DFT results

We ran DFT-PBEsol on a neutral silicon vacancy (VSi) (site 2 of 2) in Ge3Si3N8 (space group C2) (28-atom supercell) and found that its mean outward shift of the defect site's first shell of neighbours is 0.147 Å and its largest shift of a host atom is 0.215 Å. When neutral selenium on the mercury site (SeHg) (next to 3 S and 1 Se) in Hg2Zn2S3Se (space group P3m1) (32-atom supercell) is calculated with DFT-PBEsol, the mean outward shift of the defect site's first shell of neighbours is -0.005 Å and the largest shift of a host atom is 0.679 Å. We ran DFT-PBEsol on a neutral zirconium vacancy (VZr) (next to 8 As and 1 Se) in Zr2As3Se (space group P4mm) (24-atom supercell) and found that its mean outward shift of the defect site's first shell of neighbours is -0.041 Å and its largest shift of a host atom is 0.076 Å. When neutral silicon on the carbon site (SiC) (site 1 of 2) in Si6GeC5 (space group P31m) (36-atom supercell) is calculated with DFT-PBE, the mean outward shift of the defect site's first shell of neighbours is 0.265 Å and the largest shift of a host atom is 0.290 Å.